When LiTaN2 (space group P-3m1) is calculated with r2SCAN meta-GGA, the cell volume per atom is 11.4 Å³/atom.
We ran r2SCAN meta-GGA on Li2US3 (space group C2/m) and found that its enthalpy of formation is -1.70 eV atom⁻¹.
When MnMoSCl3 (space group Pm) is calculated with r2SCAN+U, the net magnetization is 0.00 μ_B/atom.
When NiMnO2 (space group R-3m) (double counting: following, kelvin: 600) is calculated with PBEsol+DMFT at 600 K, the share of the density of states projected onto magnetic ions at the poorer gap edge in dynamical mean-field theory (0 if there is no gap or a wide band sets it) is 0.0 %.
When La3RhPtAu4 (space group Amm2) is calculated with r2SCAN meta-GGA, the K_0 is 82 GPa.
When TaTeI (space group R3m) is calculated with r2SCAN meta-GGA, the calculated minimum direct energy gap is 1.38 eV.
When calcite-type AlBO3 (space group R-3c) is calculated with r2SCAN, from the elastic constants, the longitudinal elastic wave velocity of the polycrystalline aggregate is 10.94 km s⁻¹, the v_t (polycrystal) is 6.52 km s⁻¹ and the Θ_D (elastic) is 1067 K.
When LiMn2Sn2S8 (space group C2) is calculated with r2SCAN meta-GGA, the enthalpy of formation is -0.74 eV atom⁻¹.
We ran DFT (PBE) on TlYS2 (space group R-3m) and found that its net magnetization is 0.00 μ_B/atom.
We ran DFT (PBE) on Ba2NiIrO6 (space group C2/m) and found that its largest local moment is 1.44 Bohr magnetons, its μ_0M_s is 0.00 T, its magnitude of the spin polarisation P at the Fermi energy is 0.0 % and its energy by which FM order is favored over the best competing order is -3 meV per magnetic atom.
When B2P6S12 (space group P-1) is calculated with r2SCAN+D4, the cell volume per atom is 22.7 Å³/atom.
We ran r2SCAN meta-GGA on MnFe6NiN2 (space group Fm-3m) and found that its calculated band gap is 0.00 eV.
We ran r2SCAN+rVV10 on Cs2KAgCl6 (space group Fm-3m) and found that its largest local moment is 0.64 Bohr magnetons, its μ_0M_s is 0.00 T and its energy by which FM order is favored over the best competing order is -16 meV per magnetic atom.
When NaBeAlO3 (space group Cc) is calculated with r2SCAN meta-GGA, the net magnetization is 0.00 μ_B/atom.
We ran r2SCAN meta-GGA on ScIr3B (space group Pm-3m) and found that its G is 131 GPa and its Young's modulus of elasticity is 337 GPa.
We ran r2SCAN meta-GGA on Zr5O (space group P-3) and found that its calculated band gap is 0.00 eV.
When TlCu3Se2 (space group P-3m1) is calculated with r2SCANh, the cell volume per atom is 25.4 Å³/atom.
We ran HSE06 hybrid DFT on WC-type VN (space group P-6m2) and found that its calculated band gap is 0.00 eV. Experiment gives VN (NaCl type, Fm-3m) a band gap of 0 eV (a metal, no gap).
We ran r2SCAN meta-GGA on PdRuO4 (space group Cmmm) and found that its net magnetization is 0.00 μ_B/atom.
When Cs2RbTe2 (space group R-3m) is calculated with r2SCAN+rVV10, the volumetric mass density is 4.18 g/cm³ and the E_coh is 2.62 eV atom⁻¹.
We ran r2SCAN+U+rVV10 on Ca2MnSbO6 (space group P21/c) and found that its net magnetization is 0.00 μ_B/atom.
We ran r2SCAN+rVV10 on K2CuPdCl6 (space group P2_1/m) and found that its net magnetization is 0.00 μ_B/atom.
When TlEuCu2O4 (space group P2/m) is calculated with r2SCAN meta-GGA, the cell volume per atom is 15.9 Å³/atom.
We ran r2SCAN meta-GGA on FeIrAs4 (space group P2/m) (remark: the magnetic order is undecided) and found that its net magnetization is 0.00 μ_B/atom.